Computed values

Calculations on tetragonal LaPd2Sb2 in P4/nmm, No. 129 ((100)-plane biaxial strain: -1%) with r2SCAN yield a near-Fermi-level density of states (DOS, window half-width ≈ 0.2 eV) of 0.337 states/eV per atom, an elastic strain energy of 1.619 meV per atom and a mean in-plane stress (negative in compression) of -1.274 GPa.

Calculations on rhombohedral Ge2Si3C3Sn2 in R3m, No. 160 with r2SCAN yield a near-Fermi-level density of states (DOS, window half-width ≈ 0.2 eV) of 0.093 states/eV per atom.

With WC, we obtain for Ta2AuMg in Pmmm (on the lattice of Ta2AuAg) a near-Fermi-level density of states (DOS, window half-width ≈ 0.2 eV) of 0.815 states/eV per atom and a ⟨v_F⟩ of 3.590 10⁵ m/s.

Calculations on tetragonal Pt5Rh3 in I4/mmm, No. 139 ((001)-plane biaxial strain: +1%) with LDA yield a near-Fermi-level density of states (DOS, window half-width ≈ 0.2 eV) of 1.721 states/eV per atom, an elastic strain energy of 3.122 meV per atom and a mean in-plane stress (negative in compression) of 3.583 GPa.

With AM05, we obtain for FeB-type HfSi ((001)-plane biaxial strain: +1.5%, cell clamped out of plane) a near-Fermi-level density of states (DOS, window half-width ≈ 0.2 eV) of 0.225 states/eV per atom.

Calculations on Al with revTPSS yield a near-Fermi-level density of states (DOS, window half-width ≈ 0.2 eV) of 0.388 states/eV per atom and a ⟨v_F⟩ of 14.83 10⁵ m/s.

Calculations on orthorhombic PdNi2 in Immm, No. 71 ((010)-plane biaxial strain: +2%) with PBE yield a near-Fermi-level density of states (DOS, window half-width ≈ 0.2 eV) of 1.592 states/eV per atom, a degree of spin polarisation around E_F of -81.02 % and a largest on-site spin moment of 0.749 μ_B.

Calculations on HfZrC2 in R-3m with PBE yield a near-Fermi-level density of states (DOS, window half-width ≈ 0.2 eV) of 0.144 states/eV per atom.

With LDA, we obtain for rhombohedral WNbCSi in R3m, No. 160 a near-Fermi-level density of states (DOS, window half-width ≈ 0.2 eV) of 0.793 states/eV per atom and a ⟨v_F⟩ of 3.907 10⁵ m/s.

With r2SCAN, we obtain for tetragonal TiZn2Ge in P4/mmm, No. 123 a near-Fermi-level density of states (DOS, window half-width ≈ 0.2 eV) of 0.289 states/eV per atom and a ⟨v_F⟩ of 6.594 10⁵ m/s.

Calculations on fluorite-type Al2Cu with PBE yield a near-Fermi-level density of states (DOS, window half-width ≈ 0.2 eV) of 0.285 states/eV per atom and a ⟨v_F⟩ of 11.44 10⁵ m/s.

With PBE, we obtain for orthorhombic HfTaSi2 in Cmmm, No. 65 (remark: doubtful) a near-Fermi-level density of states (DOS, window half-width ≈ 0.2 eV) of 0.492 states/eV per atom.

With RPBE, we obtain for monoclinic FeTi2S2Se2 in C2/m, No. 12 a near-Fermi-level density of states (DOS, window half-width ≈ 0.2 eV) of 0.558 states/eV per atom.

With r2SCAN, we obtain for AlB2-type NbB2 in P6/mmm, No. 191 (uniaxial strain ε = +1% along [0001]) a near-Fermi-level density of states (DOS, window half-width ≈ 0.2 eV) of 0.337 states/eV per atom, a ⟨v_F⟩ of 8.524 10⁵ m/s, an elastic strain energy of 1.052 meV per atom and a uniaxial stress (+ tensile, − compressive) of 3.524 GPa.

Calculations on monoclinic ordered In0.5Al0.5BSb2 in Cm, No. 8 ((001)-plane biaxial strain: -3%, cell clamped out of plane) with PBEsol yield a near-Fermi-level density of states (DOS, window half-width ≈ 0.2 eV) of 0.149 states/eV per atom and a mean in-plane stress (negative in compression) of -5.418 GPa.

Calculations on monoclinic TaZrS4 in P2/m, No. 10 with r2SCAN+D3(BJ) yield a near-Fermi-level density of states (DOS, window half-width ≈ 0.2 eV) of 0.350 states/eV per atom.

Calculations on trigonal WVSeTe3 in P3m1, No. 156 (in the unit cell of WMoSeTe3) with LDA (remark: doubtful) yield a near-Fermi-level density of states (DOS, window half-width ≈ 0.2 eV) of 0.401 states/eV per atom and a degree of spin polarisation around E_F of -28.03 %.

With r2SCAN, we obtain for tetragonal ordered LiTa0.5Nb0.5S3 in P4/m, No. 83 (pressurized to 6 GPa) a near-Fermi-level density of states (DOS, window half-width ≈ 0.2 eV) of 0.162 states/eV per atom.

Calculations on rhombohedral ordered Ta1.5Nb1.5Si in R32, No. 155 with PBEsol yield a near-Fermi-level density of states (DOS, window half-width ≈ 0.2 eV) of 1.139 states/eV per atom.

With PBE, we obtain for tetragonal NbSF2 in P4/mmm, No. 123 ((001)-plane biaxial strain: -4.5%) a near-Fermi-level density of states (DOS, window half-width ≈ 0.2 eV) of 0.382 states/eV per atom and a ⟨v_F⟩ of 5.769 10⁵ m/s.

Calculations on tetragonal Ba2BiTaO6 in P4/mmm, No. 123 (pressurized to 12 GPa) with PBE yield a near-Fermi-level density of states (DOS, window half-width ≈ 0.2 eV) of 0.106 states/eV per atom.

Calculations on monoclinic ordered HfVSi1.5Ge0.5 in Pm, No. 6 with SCAN yield a near-Fermi-level density of states (DOS, window half-width ≈ 0.2 eV) of 0.493 states/eV per atom.

Calculations on cubic Ta in Im-3m, No. 229 with r2SCAN yield a near-Fermi-level density of states (DOS, window half-width ≈ 0.2 eV) of 1.266 states/eV per atom and a ⟨v_F⟩ of 6.121 10⁵ m/s.

With TPSS, we obtain for tetragonal LaIn2Sn in P4/mmm, No. 123 (remark: doubtful: the k-mesh, or the interpolation on it, may be too coarse) a near-Fermi-level density of states (DOS, window half-width ≈ 0.2 eV) of 0.640 states/eV per atom and a ⟨v_F⟩ of 4.927 10⁵ m/s.